compound; symmetry; case; functional; remark; apparent carrier density from the size of the mean Hall coefficient at 295 K [×10²² cm⁻³]; Hall mobility at 295 K per nm of mean free path [cm²/(V s)]
Ge1 Ni1 Sr1; #62; r2SCAN-relaxed structure, b < a < c; r2SCAN with spin–orbit coupling + Boltzmann transport with a constant mean free path; "the same calculation in r2SCAN missed its lab check; so anisotropic that a polycrystal's value can lie far from the mean"; 2.18; 1.08
Al2 C3 Ti5; #166; structure optimized with r2SCAN; r2SCAN + Boltzmann transport with a constant mean free path; "this method missed its lab check; the bands' parts of the mean Hall coefficient nearly cancel, so unequal scattering could change even its sign; so anisotropic that a polycrystal's value can lie far from the mean"; 4.62; 0.714
silver; -; structure optimized with r2SCAN; r2SCAN with spin–orbit coupling + Boltzmann transport with a constant mean free path; the same calculation in r2SCAN missed its lab check; 8.79; 0.834
B1 Ir3 Sc1; #221; structure optimized with r2SCAN; r2SCAN with spin–orbit coupling + Boltzmann transport with a constant mean free path; the same calculation in r2SCAN missed its lab check; 13.5; 0.329
Rb2Au3; Immm; r2SCAN structure, axes a < b < c; HSE06 + Boltzmann transport with a constant mean free path; "the same calculation in r2SCAN missed its lab check; so anisotropic that a polycrystal's value can lie far from the mean"; 1.53; 1.35
δ-AuSn; -; structure optimized with r2SCAN; PBEsol + Boltzmann transport with a constant mean free path; the same calculation in r2SCAN missed its lab check; 3.98; 1.42
MgAu2Ga; P63/mmc; r2SCAN structure; r2SCAN with spin–orbit coupling + Boltzmann transport with a constant mean free path; "the same calculation in r2SCAN missed its lab check; so anisotropic that a polycrystal's value can lie far from the mean"; 1.94; 2.19
Al1 Ge1 Sc1; #63; crystal structure from r2SCAN, cell edges a, c, b in order of increasing length; r2SCAN + Boltzmann transport with a constant mean free path; this method missed its lab check; 1.74; 1.84
Lu1 Sn2 Zn1; #129; structure optimized with r2SCAN; r2SCAN with spin–orbit coupling + Boltzmann transport with a constant mean free path; the same calculation in r2SCAN missed its lab check; 2.16; 1.89
As1 Pt1 Sr1; #194; structure optimized with r2SCAN; r2SCAN with spin–orbit coupling + Boltzmann transport with a constant mean free path; "the same calculation in r2SCAN missed its lab check; so anisotropic that a polycrystal's value can lie far from the mean"; 0.864; 4.62
Li2PdSb; F-43m; r2SCAN structure; HSE06 + Boltzmann transport with a constant mean free path; the same calculation in r2SCAN missed its lab check; 2.46; 2.16
La1 Li1 Sn2; #63; r2SCAN-relaxed structure, c < a < b; r2SCAN with spin–orbit coupling + Boltzmann transport with a constant mean free path; "the same calculation in r2SCAN missed its lab check; so anisotropic that a polycrystal's value can lie far from the mean"; 0.380; 4.96
B1 Ru1 Ta1; #51; crystal structure from r²SCAN, cell edges b, c, a in order of increasing length; PBEsol + Boltzmann transport with a constant mean free path; "the same calculation in r2SCAN missed its lab check; so anisotropic that a polycrystal's value can lie far from the mean"; 1.63; 2.85
Hf2 In5; #127; structure optimized with r2SCAN; r2SCAN + Boltzmann transport with a constant mean free path; "this method missed its lab check; so anisotropic that a polycrystal's value can lie far from the mean"; 0.929; 3.12
Pt1 Sc1 Zn1; #63; crystal structure from r2SCAN, cell edges a, c, b in order of increasing length; r2SCAN with spin–orbit coupling + Boltzmann transport with a constant mean free path; the same calculation in r2SCAN missed its lab check; 6.58; 0.647
Nb1 Rh1; #51; crystal structure from r²SCAN, cell edges b, c, a in order of increasing length; HSE06 + Boltzmann transport with a constant mean free path; the same calculation in r2SCAN missed its lab check; 5.16; 1.44